First-principles data

## Ba2IrO4 [I4/mmm], (001) surface, 13.1 Å film
optB88-vdW results
DOS within ~0.2 eV of EF: 0.473 states/eV per atom

## S6VY [#6]
rev-vdW-DF2 results
DOS within ~0.2 eV of EF: 0.306 states/eV per atom

## Hf2CN [P-3m1]
LDA results
DOS within ~0.2 eV of EF: 0.288 states/eV per atom
⟨vF⟩: 5.513 10⁵ m/s

## AsIn3Sb2 [#156]
PBE results
remark: doubtful
DOS within ~0.2 eV of EF: 0.030 states/eV per atom

## Cu2Ni, thin (111)-oriented layer, about 13 Å thick, with Pt for the outermost Cu
PBE results
DOS within ~0.2 eV of EF: 1.002 states/eV per atom
spin polarization ratio near the Fermi energy: -54.76 %
largest local spin magnetic moment μ_spin: 0.690 Bohr magnetons

## ZrTiN2 [P4/mmm], (110) surface, 4.5 Å film
PBE results
DOS within ~0.2 eV of EF: 0.556 states/eV per atom

## lautite (AsCuS), (100) facet, 22.5 Å film
PBEsol results
DOS within ~0.2 eV of EF: 0.064 states/eV per atom

## theta-tantalum mononitride, (11-20) facet, 5.9 Å film
PBE results
DOS within ~0.2 eV of EF: 0.568 states/eV per atom